Crystal  Symmetry  Theory  Result  experiment
cubic ZrPt2Zn  Fm-3m, cubic  DFT (r2SCAN)  formation energy from the elements -0.90 eV per atom  -
orthorhombic SrPd3Al5  Cmcm, orthorhombic  DFT (r2SCAN)  Drude plasma frequency 4.36 eV; r.m.s. Fermi speed 6.16 ×10⁵ m/s; ρ_0λ product 17.5 ×10⁻¹⁶ Ω m²; lowest Drude plasma frequency 2.72 eV; ω_p,max 5.55 eV; ρλ along the most favorable axis 11.8 ×10⁻¹⁶ Ω m²  -
FeInUS3  Cmcm  DFT (r2SCAN)  DOS at E_F with SOC 0.44 per eV per atom  -
monoclinic SrGa2PaI8  P2/m, monoclinic  r2SCAN+rVV10  shortest Pa–I bond length 2.99 Å; shortest Ga–I bond length 3.06 Å; shortest Sr–I bond length 3.23 Å  -
trigonal AcAlWO6  P-31c, trigonal  DFT (r2SCAN)  formation energy from the elements -3.09 eV per atom  -
zinc-blende ZnS  -  DFT (r2SCAN)  shear modulus of elasticity 35.8 GPa; E 93.1 GPa; Poisson ratio 0.30; mass per unit volume 4.13 g/cm^3; bulk modulus B 78.5 GPa; A_U 0.90  shear modulus 31.5 GPa (cubic), Young's modulus 75 GPa (zincblende), Poisson's ratio 0.29 (sphalerite, CVD material), density 4.1 g/cm³ (sphalerite), bulk modulus 76.6 GPa (β)
monoclinic Cu3Ag  C2/m, monoclinic  DFT (r2SCAN)  Drude plasma frequency 8.33 eV; r.m.s. Fermi speed 11.2 ×10⁵ m/s; ρ_0λ product 8.13 ×10⁻¹⁶ Ω m²; lowest Drude plasma frequency 8.17 eV; ω_p,max 8.41 eV; ρλ along the most favorable axis 7.77 ×10⁻¹⁶ Ω m²  -
orthorhombic TiPdCu2  Pmmn, orthorhombic  DFT (r2SCAN)  interband ε_2 at 3 eV 20; interband ε_2 at 5 eV 7.2  -
tetragonal ZrTi2Au  P42/mmc, tetragonal  DFT (r2SCAN)  shortest Ti–Ti bond length 2.55 Å; shortest Zr–Zr bond length 2.64 Å; shortest Ti–Au bond length 2.91 Å  -
orthorhombic C2H5LiO2  Pbca, orthorhombic  r2SCAN+rVV10  1s-projected electron count per H site in the occupied bands 0.7; occupied H 1s band centre relative to the VBM -5.05 eV; 2p-projected electron count per C site in the occupied bands 2.7; occupied C 2p band centre relative to the VBM -5.14 eV; 2p-projected electron count per O site in the occupied bands 4.9; occupied O 2p band centre relative to the VBM -2.83 eV  -
orthorhombic SrPdCu2Ga  Imm2, orthorhombic  DFT (r2SCAN)  interband ε_2 at 0.5 eV 61; interband ε_2 at 0.75 eV 47; interband ε_2 at 1 eV 42; interband ε_2 at 1.25 eV 28; interband ε_2 at 1.5 eV 15; interband ε_2 at 2 eV 11  -
tetragonal NiCu3Zn4  P4/mmm, tetragonal  DFT (r2SCAN)  shortest Ni–Zn bond length 2.48 Å; shortest Cu–Zn bond length 2.56 Å  -
Sc3PdGa3Ge2  P-62m  DFT (r2SCAN)  Drude plasma frequency 3.12 eV; r.m.s. Fermi speed 4.12 ×10⁵ m/s; ρ_0λ product 21.9 ×10⁻¹⁶ Ω m²; lowest Drude plasma frequency 2.65 eV; ω_p,max 3.33 eV; ρλ along the most favorable axis 20.0 ×10⁻¹⁶ Ω m²  -
monoclinic GdNbO4  P2/c, monoclinic  r2SCAN shifted to the HSE06 gap  index of refraction at 589 nm for light polarized 11° from the c-axis 2.11; b-axis refractive index at 589 nm 2.14; real part of the refractive index at 589 nm with the electric field 17° off the a axis 2.26  -
tetragonal Hf2ZrNi4Bi2Sb2  I-42m, tetragonal  DFT (r2SCAN)  Zr quadrupolar coupling magnitude 1.60 MHz; highest Zr NQR frequency 0.479 MHz; electric field gradient V_zz at Ni -2.73 ×10²¹ V/m²; Ni quadrupolar asymmetry parameter η_Q 0.63; Ni quadrupolar coupling magnitude 10.7 MHz; highest Ni NQR frequency 5.69 MHz  -
orthorhombic La3RuC3  Cmcm, orthorhombic  DFT (r2SCAN)  reflectance trough wavelength 630 nm; R at the reflectance dip 37 %  -